{"compound": "interstitial B at the metastable form of the coincidence interface of Si-terminated NiSi2(111) with O-terminated α-quartz SiO2(0001)", "system": "one solute atom per 0.88 nm², with SiO2 strained 2.4% and 2.4% to fit a 7:4 surface-cell match at 19.1° rotation", "method": "r2SCAN meta-GGA", "remark": "not checked against measurements; an idealized interface, with no sites tried inside the SiO2; the partner has distorted; the clean interface may be only metastable", "segregation energy from an interstitial site in bulk NiSi2 (negative if bound) (most stable site) [eV]": -3.41}
{"compound": "interstitial B in the Σ11 (113)[1-10] symmetric tilt GB of CaF2-structured NiSi2", "system": "one impurity atom per 0.72 nm²", "method": "r2SCAN meta-GGA", "remark": "not checked against measurements", "segregation energy from an interstitial site in bulk NiSi2 (negative if bound) (most stable site) [eV]": -3.19}
{"compound": "interstitial O at the coincidence interface of Si-terminated NiSi2(111) with Ti-terminated TiN(111)", "system": "lowest-energy interstitial position, area per solute 0.88 nm², commensurate at 7:12 surface cells, twist angle of 10.9°, in-plane strains of -2.8% and -2.8% in TiN", "method": "r2SCAN meta-GGA", "remark": "not checked against measurements; an idealized interface, with no sites tried inside the TiN", "segregation energy from an interstitial site in bulk NiSi2 (negative if bound) [eV]": -2.01}